Calculated properties

tetragonal MgCdHg2Se4 in No. 99 by DFT (PBEsol) => E_f -0.46 eV/atom